{"compound": "Gd3O", "space_group": "P6322", "method": "PBEsol+U", "magnetization M [μB/atom]": 5.8}